| Compound | Method | Remark | Result |
|---|---|---|---|
| bimolecular oxidative-addition reaction between PtCl2(CO)2(g) and CH4(g) producing PtH(CH3)Cl2(CO)2(g) | ωB97X-D3(BJ) | - | Hirshfeld (stockholder) charge of platinum in the product 0.42 e |
| bimolecular oxidative-addition reaction between PtCl2(CO)(g) and H2(g) producing PtH2Cl2(CO)(g) | ωB97X-D3(BJ) | a species has a lower, rearranged form | Hirshfeld (stockholder) charge of platinum in the product 0.40 e |
| vapor-phase SiH2 insertion into a bond of Pt(CH3)2(CO)2 producing Pt(SiH2CH3)(CH3)(CO)2 | ωB97X-D3(BJ) | - | Hirshfeld (stockholder) charge of platinum in the product 0.18 e; Hirshfeld (stockholder) charge of silicon in the product 0.16 e |